Calculated properties

We ran r2SCAN+rVV10 with HSE06 band edges on an orthorhombic Sr2Nb2O7(010)/hexagonal Si3N4(10-10) stack and found that its valence offset (film less substrate) is -3.00 eV and its conduction offset (film less substrate) is -4.74 eV.
We ran r2SCAN+rVV10 with HSE06 band edges on C2/m Ga2O3(100) on I-42d AgGaTe2(103) and found that its valence offset (film less substrate) is -2.71 eV and its conduction offset (film less substrate) is 0.399 eV.
We ran r2SCAN+rVV10 with HSE06 band edges on a zinc-blende ZnTe(110)/orthorhombic K2Se3(100) stack and found that its valence offset (film less substrate) is 1.00 eV and its conduction offset (film less substrate) is 1.55 eV.
When a monoclinic HfZrO4(10-2) [ferroelectric hafnia (210)]/monoclinic Nb2O5(100) stack is calculated with r2SCAN+rVV10 with HSE06 band edges, the valence offset (film less substrate) is 0.676 eV and the conduction offset (film less substrate) is 2.29 eV.
When an orthorhombic YF3(010)/c-BN(110) stack is calculated with r2SCAN+rVV10 with HSE06 band edges, the valence offset (film less substrate) is -3.93 eV and the conduction offset (film less substrate) is 0.591 eV.
We ran r2SCAN+rVV10 with HSE06 band edges on a cubic HfO2(110)/tetragonal BiOF(001) stack and found that its valence offset (film less substrate) is 0.791 eV and its conduction offset (film less substrate) is 2.02 eV.
We ran r2SCAN+rVV10 with HSE06 band edges on a CaFe2O4-type SrIn2O4(001)/tetragonal SnO2(100) stack and found that its valence offset (film less substrate) is 1.13 eV and its conduction offset (film less substrate) is 1.77 eV.
When a cubic ZrOS(100)/rock-salt NiO(100) stack is calculated with r2SCAN+rVV10 with HSE06 band edges, the valence offset (film less substrate) is 0.142 eV and the conduction offset (film less substrate) is -1.00 eV.
We ran r2SCAN+rVV10 with HSE06 band edges on an α-B6O(01-12)/kesterite Cu2ZnSnS4(100) stack and found that its valence offset (film less substrate) is -0.624 eV and its conduction offset (film less substrate) is 0.850 eV.
When a rhombohedral RbTbS2(10-14)/hexagonal WSe2(0001) stack is calculated with r2SCAN+rVV10 with HSE06 band edges (remark: 4f levels left out), the valence offset (film less substrate) is -0.124 eV and the conduction offset (film less substrate) is 1.59 eV.
We ran r2SCAN+rVV10 with HSE06 band edges on a cubic BaTe(100)/tetragonal BaTe2(112) stack and found that its valence offset (film less substrate) is -0.683 eV and its conduction offset (film less substrate) is 0.281 eV.
We ran r2SCAN+rVV10 with HSE06 band edges on a β-YSF(10-10)/orthorhombic Sb2Se3(101) stack and found that its valence offset (film less substrate) is -1.15 eV and its conduction offset (film less substrate) is 1.04 eV.
We ran r2SCAN+rVV10 with HSE06 band edges on a cubic MgS(100)/Ruddlesden-Popper Ca3Ti2O7(100) stack and found that its valence offset (film less substrate) is 1.90 eV and its conduction offset (film less substrate) is 1.70 eV.
We ran r2SCAN+rVV10 with HSE06 band edges on a cubic Ba2MgWO6(111)/hexagonal WSe2(0001) stack and found that its valence offset (film less substrate) is -0.199 eV and its conduction offset (film less substrate) is 2.67 eV.
When a hexagonal Na3P(0001)/rhombohedral Al2O3(0001) stack is calculated with r2SCAN+rVV10 with HSE06 band edges, the valence offset (film less substrate) is 2.63 eV and the conduction offset (film less substrate) is -4.41 eV.
We ran r2SCAN+rVV10 with HSE06 band edges on an orthorhombic ThSe2(001)/orthorhombic ThS2(001) stack and found that its valence offset (film less substrate) is 0.792 eV and its conduction offset (film less substrate) is 0.194 eV.